DFT results

1. dissociation of adsorbed CH3C into adsorbed CH2C and H on Rh(100): rev-vdW-DF2 (remark: this method missed its lab check) E_TS − E_IS, with the adsorbed reactant as initial state 0.69 eV